First-principles data

- IrCu4Al3 in P3m1: r2SCAN meta-GGA resistivity from phonons at 300 K (in the basal plane) 13.72 μΩ cm, resistivity from phonons at 300 K (along c) 16.35 μΩ cm, electron-phonon coupling constant λ 0.324, electrons' mean free path at 300 K 10.02 nm
- HgSiS in Pmn21: DFT (PBEsol) lattice constant a 3.277 Å, lattice constant b 7.336 Å, lattice constant c 5.104 Å, density 7.057 g/cm³, mean distance to the nearest neighbour 2.511 Å
- Au6TaV in Cmmm: PBEsol+SOC density of states within about 0.2 eV of the Fermi level 0.742 states/eV per atom, largest spin moment on one atom 2.131 μB, largest orbital moment on one atom, in size 0.032 μB
- RbScGeCl6 in P312: DFT (PBEsol) static dielectric constant 10.8